crystal	space group	method	result
NbPd9In2	P4/mmm	r2SCAN meta-GGA	unscreened plasma energy of free electrons 3.03 eV; least unscreened plasma energy over polarisations 2.23 eV; plasmonic quality −ε1/ε2 at 633 nm 0.21; sunlight absorbed by an opaque piece 37 %; daylight through a 10 nm film 14 %; width of hyperbolic range 0.00 eV
HfVCAs	No. 186	r2SCAN meta-GGA	unscreened plasma energy of free electrons 2.45 eV; least unscreened plasma energy over polarisations 2.33 eV; lowest plasmon 21.17 eV; sunlight absorbed by an opaque piece 46 %; daylight through a 10 nm film 28 %; width of hyperbolic range 0.00 eV